Computed values

PBE predicts that NbTaV2O8 (niobium tantalum vanadium oxide) (space group Pm) (biaxial ε∥ = +0.5%, (001) plane) has a net magnetic moment μ of 0.3 μB per atom.

PBEsol predicts that anti-ThCr2Si2-type La2BiO2 has an electronic density of states near the Fermi level (within about 0.2 eV) of 0.156 states/eV per atom.

As measured, unstrained GaAs (zincblende, F-43m) has a density of 5.32 g/cm³ (300 K). PBEsol gives GaAs (gallium arsenide) (biaxial ε∥ = +2%, (110) plane) a crystallographic density Dx of 5.141 g/cm^3, an average nearest-neighbor distance of 2.464 Å, a distance from gallium to the closest atom in its first coordination shell of 2.464 Å, a distance from Ga to its farthest first-shell neighbor of 2.488 Å and an εzz (z normal to the (110) plane) of -0.984 %.

SevenNet-l3i5 (machine-learned potential) predicts that Ge1 O4 V1 (space group Cmmm) has a compression modulus of 238 GPa.

PBEsol gives TaNbW2O8 (space group Pm) a volume of 11 Å³ per atom.

PBEsol predicts that the Y-Zr compound YZr (space group P-6m2) has a volume of 26 Å³ per atom.

r2SCAN predicts that the Pd-Al compound PdAl (space group Pm-3m) (same cell size and shape as PdCu) has a C44 of 119.2 GPa, a Poisson's ratio (Hill) of 0.355, a vL (polycrystal) of 6.327 km s⁻¹, an aggregate shear-wave velocity VS of 3.000 km s⁻¹ and a θD from the mean sound velocity of 424.3 K.

Experimentally, InSe (γ (3R), R3m) at ambient pressure has a highest zone-centre phonon of 225 cm⁻¹ (single crystal, A1 nonpolar mode, Raman scattering). PBE+D3(BJ) gives monoclinic InSe (at 1 GPa) (remark: without LO-TO splitting) a highest Γ-point phonon frequency of 215 cm-1.

PBEsol gives Pb1 S1 Se1 Sn1 (space group R3m) (biaxial ε∥ = -2%, (0001) plane) an energy difference ΔE with respect to the unstrained lattice of 5.525 meV atom⁻¹ and a mean in-plane stress σ∥ (positive = tensile) of -1.611 GPa.

GFN1-xTB (tight binding) gives Al3 As4 Ga3 P2 (space group Cm) a lowest q = 0 optical phonon frequency ν_opt (minus sign if imaginary) of 50.76 cm-1.

PBE0@PBE predicts that In3AlO6 (space group R3) (+5.4% shear strain between [1-100] and [0001]) has a calculated minimum direct band gap of 3.833 eV.

revPBE+SOC predicts that TaWMo2P4 (space group Pmm2) (-1.6% biaxial strain in the (001) plane) has an electronic density of states near the Fermi level (within about 0.2 eV) of 0.375 states/eV per atom.

PBEsol+U predicts that Pb2HfTiO6 (lead hafnium titanium oxide) (space group P4mm) (biaxial ε∥ = -1.5%, (100) plane) has an orientationally averaged effective hole mass (harmonic average) of 0.509 m_0, an energy difference ΔE with respect to the unstrained lattice of 4.440 meV atom⁻¹ and a mean in-plane stress σ∥ (positive = tensile) of -3.664 GPa.

PBEsol gives B1 Ga1 N2 (space group P3m1) an aggregate shear-wave velocity VS of 5.121 km s⁻¹ and a θD from the mean sound velocity of 829.0 K.

PBEsol gives MgZn6O7 (space group C2/m) (+2.4% uniaxial strain along [010], other dimensions held) an average nearest-neighbor distance of 2.127 Å, a distance from zinc to the closest atom in its first coordination shell of 2.124 Å and a distance from Zn to its farthest first-shell neighbor of 2.168 Å.

PBEsol gives the Ag-In-Sn-Bi compound Ag9InSnBi (space group Amm2) (uniaxially strained by -0.75% along [100]) an electronic density of states near the Fermi level (within about 0.4 eV) of 0.283 states/eV per atom, an energy difference ΔE with respect to the unstrained lattice of 0.174 meV atom⁻¹ and a σ (uniaxial, tension positive) of -0.327 GPa.

PBE predicts that the Cu-Al compound CuAl2 (space group Fm-3m) (same cell size and shape as PtAl2) has a lowest q = 0 optical phonon frequency ν_opt (minus sign if imaginary) of 217.8 cm-1.

r2SCAN predicts that PtPd2NiSi4 (platinum palladium nickel silicide) (space group Pm) (biaxial ε∥ = -0.75%, (001) plane) has an electronic density of states near the Fermi level (within about 0.2 eV) of 0.285 states/eV per atom.

PBE gives VWO5 (vanadium tungsten oxide) (space group Pmn21) (same cell size and shape as SnWO5) a maximum site-projected spin moment of 0.915 μ_B.

PBE predicts that TiCo2Bi (space group Fm-3m) has an electronic density of states near the Fermi level (within about 0.2 eV) of 1.318 states/eV per atom, a Fermi-surface average of vF of 1.404 10⁵ m/s, an electron spin polarization in an energy window around EF of -63.81 % and a maximum site-projected spin moment of 0.934 μ_B.

RPBE predicts that a 2D form of MoO2 (molybdenum oxide) (both in-plane lattice constants changed by +1%) has an energy difference ΔE with respect to the unstrained lattice of 4.094 meV atom⁻¹ and a mean in-plane stress (σxx + σyy)/2 (negative in compression) of 2.911 N/m.

PBEsol gives In2YAl3N6 (indium yttrium aluminum nitride) (space group Cm) (biaxial ε∥ = +0.5%, (001) plane) a lattice parameter a of 12.41 Å, a unit-cell parameter b of 3.360 Å, a c-axis lattice parameter of 7.807 Å, a crystallographic density Dx of 5.086 g/cm^3, an average nearest-neighbor distance of 1.963 Å and a distance from yttrium to the closest atom in its first coordination shell of 2.163 Å.

PBEsol predicts that Al1 In3 N2 Sb2 (space group Pmm2) (same cell size and shape as Ga3AlN2Sb2) has an average nearest-neighbor distance of 2.163 Å and a mean distance d_avg of the 2 nearest atoms from the In site of 2.116 Å.

Experimentally, RuO4 (C2/c) has a density of 3.29 g/cm³ (monoclinic, 298 K). r2SCAN+D3(BJ) gives RuO4 (ruthenium oxide) (space group C2/c) a lattice parameter a of 9.143 Å, a unit-cell parameter b of 4.307 Å, a c-axis lattice parameter of 8.270 Å, a crystallographic density Dx of 3.767 g/cm^3, an average nearest-neighbor distance of 1.688 Å and a β angle of the conventional unit cell of 116.7 deg.